{"formula": "Pt5Hf4SnS20", "sg": "C2/m", "xc": "r2SCAN+rVV10", "theoretical band gap [eV]": 1.32}
{"formula": "trigonal Sc₂WO₆", "sg": "No. 150", "xc": "r2SCANh", "theoretical band gap [eV]": 4.37}
{"formula": "monoclinic sodium hafnate", "sg": "No. 12", "xc": "HSE06", "theoretical band gap [eV]": 6.36}
{"formula": "tetragonal ZnGa₂SnAs₄", "sg": "No. 121", "xc": "HSE06+D3", "theoretical band gap [eV]": 1.19}
{"formula": "orthorhombic Pd₂B₂O₅", "sg": "No. 51", "xc": "HSE06", "theoretical band gap [eV]": 2.35}
{"formula": "Zn2AsBr", "sg": "I-42d", "xc": "HSE06+D3", "theoretical band gap [eV]": 2.18}
{"formula": "orthorhombic KBaPrTeS₂", "sg": "No. 63", "xc": "HSE06", "remark": "4f levels left out", "theoretical band gap [eV]": 1.22}
{"formula": "triclinic Gd₄Ti₃O₁₂", "sg": "No. 2", "xc": "HSE06", "theoretical band gap [eV]": 4.45}